the gas-phase dissociation BH(OtBu) → B(OtBu) + H
functional: CCSD(T)//ωB97X-D3(BJ)
remark: not checked against measurements
energy required to break the bond at T = 0 K: 2.24 eV

gas-phase dissociation PhNHMe → C6H6N (SMILES [NH]c1ccccc1) + CH3, parent molecule: N-methylaniline
functional: r2SCAN-D4//ωB97X-D3(BJ)
remark: not checked against measurements
energy required to break the bond at T = 0 K: 2.76 eV

the gas-phase dissociation MoO2Cl2(NMe3) → MoOCl2(NMe3) + O
functional: PBE0-D3(BJ)//ωB97X-D3(BJ)
remark: not checked against measurements; a ground state's spin is unsure
energy required to break the bond at T = 0 K: 5.36 eV

gas-phase dissociation ZrCpF3 → ZrCpF2 + F
functional: PBE0-D3(BJ)//ωB97X-D3(BJ)
remark: not checked against measurements
energy required to break the bond at T = 0 K: 6.29 eV

gas-phase dissociation Ta(OMe)4 → Ta(OMe)3 + OCH3
functional: B2GP-PLYP-D3(BJ)//ωB97X-D3(BJ)
remark: not checked against measurements
energy required to break the bond at T = 0 K: 3.83 eV

gas-phase dissociation SnMe3Ph → SnMe2Ph + CH3
functional: ωB97M-V//ωB97X-D3(BJ)
remark: not checked against measurements
energy required to break the bond at T = 0 K: 2.97 eV

removal of one fluorine atom from an isolated HfF4(CO) molecule to leave HfF3(CO)
functional: ωB97M-V//ωB97X-D3(BJ)
remark: not checked against measurements
energy required to break the bond at T = 0 K: 6.63 eV

removal of one bromine atom from an isolated SiHClBr molecule to leave SiHCl
functional: PBE0-D3(BJ)//ωB97X-D3(BJ)
remark: not checked against measurements
energy required to break the bond at T = 0 K: 2.86 eV

gas-phase dissociation Ir(Me-amd)2 → Ir(Me-amd) + Me-amd, Me-amd: N,N'-dimethylacetamidinato
functional: ωB97M-V//ωB97X-D3(BJ)
remark: not checked against measurements
energy required to break the bond at T = 0 K: 5.01 eV

gas-phase dissociation GeHMe → GeH + CH3
functional: CCSD(T)//ωB97X-D3(BJ)
remark: not checked against measurements
energy required to break the bond at T = 0 K: 2.68 eV

gas-phase dissociation Ru(acac)(cod) → Ru(cod) + acac, acac: acetylacetonato, cod: 1,5-cyclooctadiene
functional: B2GP-PLYP-D3(BJ)//ωB97X-D3(BJ)
remark: not checked against measurements
energy required to break the bond at T = 0 K: 4.18 eV

removal of one chlorine atom from an isolated GeClI molecule to leave GeI
functional: r2SCAN-D4//ωB97X-D3(BJ)
remark: not checked against measurements
energy required to break the bond at T = 0 K: 3.98 eV

gas-phase dissociation WO(NMe2)2 → WO(NMe2) + NMe2
functional: PBE0-D3(BJ)//ωB97X-D3(BJ)
remark: not checked against measurements
energy required to break the bond at T = 0 K: 3.99 eV

removal of one bromine atom from an isolated IrOBr4 molecule to leave IrOBr3
functional: B2GP-PLYP-D3(BJ)//ωB97X-D3(BJ)
remark: not checked against measurements
energy required to break the bond at T = 0 K: 0.85 eV

gas-phase dissociation GaCl2(OSiMe3) → GaCl2 + OSiMe3
functional: B2GP-PLYP-D3(BJ)//ωB97X-D3(BJ)
remark: not checked against measurements
energy required to break the bond at T = 0 K: 4.58 eV

gas-phase dissociation Ir(MeCp)2 → Ir(MeCp) + MeCp
functional: ωB97M-V//ωB97X-D3(BJ)
remark: not checked against measurements
energy required to break the bond at T = 0 K: 4.64 eV

removal of one fluorine atom from an isolated C3F6 molecule to leave CF3CFCF, parent molecule: hexafluoropropene
functional: CCSD(T)//ωB97X-D3(BJ)
remark: not checked against measurements
energy required to break the bond at T = 0 K: 5.40 eV

the gas-phase dissociation C2H3 → C2H2 + H, parent molecule: vinyl radical
functional: ωB97M-V//ωB97X-D3(BJ)
remark: not checked against measurements
energy required to break the bond at T = 0 K: 1.53 eV

the gas-phase dissociation InMe(iPr) → InMe + iPr
functional: ωB97M-V//ωB97X-D3(BJ)
remark: not checked against measurements
energy required to break the bond at T = 0 K: 0.70 eV

removal of NH3 from gaseous NiCl2(NH3) to leave NiCl2
functional: CCSD(T)//ωB97X-D3(BJ)
remark: not checked against measurements
energy required to break the bond at T = 0 K: 1.23 eV

removal of one bromine atom from an isolated NbOBr3 molecule to leave NbOBr2
functional: CCSD(T)//ωB97X-D3(BJ)
remark: not checked against measurements; some of this molecule's thresholds have a large triples correction
energy required to break the bond at T = 0 K: 3.78 eV

removal of one bromine atom from an isolated MoBr(CO) molecule to leave Mo(CO)
functional: r2SCAN-D4//ωB97X-D3(BJ)
remark: not checked against measurements
energy required to break the bond at T = 0 K: 4.22 eV

gas-phase dissociation Si(nPr)(OMe)3 → Si(nPr)(OMe)2 + OCH3
functional: r2SCAN-D4//ωB97X-D3(BJ)
remark: not checked against measurements
energy required to break the bond at T = 0 K: 4.88 eV

removal of one hydrogen atom from an isolated TiH3Cl molecule to leave TiH2Cl
functional: B2GP-PLYP-D3(BJ)//ωB97X-D3(BJ)
remark: not checked against measurements
energy required to break the bond at T = 0 K: 2.25 eV